Calculated properties

We ran r2SCAN on Hf10PdC8S4 (space group P2/m) and found that its formation energy is -1.18 eV atom⁻¹.
When ordered CsTe0.75Se0.25 (space group P2/m) is calculated with r2SCAN+rVV10, harmonic, the lowest optical phonon frequency ω_opt(Γ) in r2SCAN (< 0 if imaginary) is 26 cm^-1, the highest zone-centre mode frequency from r²SCAN, neglecting LO–TO splitting is 249 cm^-1, the lowest wavenumber of the cell-doubling phonons calculated with r2SCAN (negative if imaginary) is 18 cm^-1, the r2SCAN most negative phonon frequency (0 if no imaginary modes) is 0 cm^-1, the ω_max (r2SCAN) is 249 cm^-1 and the first moment of the normalized r2SCAN phonon density of states is 72 cm^-1.
We ran r2SCAN on the (112) surface of CsScAl4CTe2Se4 (space group I-4m2) and found that its specific surface energy is 0.47 J/m².
We ran r2SCAN on Mn9Al (space group P4/nmm) and found that its volume is 14.8 Å3/atom.
We ran G0W0@r2SCAN on PbTiSnO6 (space group Pca2_1) and found that its calculated G0W0 band gap is 2.52 eV.
When realgar (As4S4) (space group P21/c) is calculated with HSE06, the calculated direct band gap is 2.35 eV.
We ran r2SCAN on AsS7 (space group P1) and found that its r2SCAN high-frequency relative permittivity is 4.83.
When the (0001) surface of Ti2NCl2 (space group P-3m1) is calculated with r2SCAN, the specific surface energy is 0.03 J/m².
When the (011) surface plane of RaSiSe3 (space group Pnma) is calculated with r2SCAN, the specific surface energy is 0.30 J/m².
When La7Cu8GaO16 (space group P-1) is calculated with r2SCANh, the formation energy is -2.38 eV atom⁻¹.
When the (013) surface plane of Tl2WO6 (space group P2/c) is calculated with r2SCAN, the specific surface energy is 0.53 J/m².
We ran r2SCAN+U, scaled to measurement on LiCdAlF6 (space group P6_322) and found that its Mn²⁺ emission energy (r2SCAN+U) is 2.42 eV.
When ScZrRu4Al4 (space group Cmmm) is calculated with r2SCAN, the formation energy is -0.76 eV atom⁻¹.
We ran r2SCAN on the (111) surface of YNi4Zn (space group F-43m) and found that its Ead of H using r²SCAN is -1.02 eV, its Ead of N using r²SCAN is -1.15 eV and its E_ads(H) − E_ads(N) (r2SCAN) is 0.13 eV.
We ran r2SCAN on Na2PtCuSn2 (space group P3m1) and found that its ρ is 7.52 g/cm^3, its energy above the convex hull of competing phases is 121 meV atom⁻¹, its cohesive energy is 3.28 eV atom⁻¹ and its DOS at EF is 0.34 per eV per atom.
When WPN (space group P3m1) is calculated with HSE06, the volume is 12.1 Å3/atom.
We ran derived from HSE06, and from the study of self-trapping (r2SCAN, with the carrier's self-interaction removed), with any spin-orbit correction on LiSrBiMoO6 (space group R3) and found that its calculated energy gap, corrected for any spin-orbit coupling, minus the depth of the self-trapped electron state below the CBM is 1.30 eV.
We ran HSE06 on Zn6SbIO12 (space group R-3) and found that its calculated Eg is 3.18 eV.
When Cu5InSi2Se8 (space group P1) is calculated with HSEsol, the calculated fundamental gap including spin–orbit effects is 0.73 eV, the ρ is 5.48 g/cm^3 and the energy above the convex hull of competing phases is 33 meV atom⁻¹.
We ran HSE06 on In2WO4 (space group C2) and found that its calculated direct band gap is 2.90 eV.
We ran r2SCAN+rVV10 on the (001) surface plane of NiHfF7 (space group P2_1) and found that its depth of the valence band maximum below the vacuum level in semilocal DFT is 10.22 eV and its depth of the conduction band minimum below the vacuum level in semilocal DFT is 9.48 eV.
When a neutral Ag vacancy in Ag3SnGe4P6 (space group I-42m) is calculated with r2SCAN, the net moment change per monovacancy (ΔM_vac) is 0.00 Bohr magnetons.
We ran r2SCAN+rVV10 on KV3O8 (space group Pc) and found that its bulk modulus B is 32 GPa.
When Sn3GeTe4 (space group R3m) is calculated with the study of doping limits (r2SCAN+rVV10, against HSE06's band edges), the p-type doping limit above the VBM is -0.56 eV.
We ran r2SCAN on zincite (ZnO) and found that its calculated direct band gap is 1.24 eV. When ZnO (P63mc) is measured, the band gap is 3.3 eV (298 K).
When the (111) surface plane of Hf2Ni2AlSb (space group I-42d) (spin-restricted) is calculated with r2SCAN (remark: may be polar), the specific surface energy is 2.09 J/m².
When CsIn4As3Se2 (space group P4_2/mmc) is calculated with r2SCAN+rVV10, the ρ is 5.39 g/cm^3, the energy above the convex hull of competing phases is 22 meV atom⁻¹ and the cohesive energy is 3.25 eV atom⁻¹.
When the (110) surface plane of Y2Ru2O7 pyrochlore is calculated with the study of adsorption in HSE06 (starting from r2SCAN's structures), the HSE06-calculated hydrogen adsorption energy ΔE_H is -1.34 eV.
We ran r2SCANh on ZnWN2 (space group P63mc) and found that its volume is 10.5 Å3/atom.
When Tl(OH)F2·H2O (space group Cm) is calculated with r2SCAN+rVV10, the shear modulus is 25 GPa and the Young's modulus E is 67 GPa.
When BaZnAsF (space group P4/nmm) is calculated with r2SCAN+rVV10, the net spin moment is 0.00 μB/atom.
We ran r2SCAN on Ca3Y2O6 (space group P-3m1) and found that its net spin moment is 0.00 μB/atom.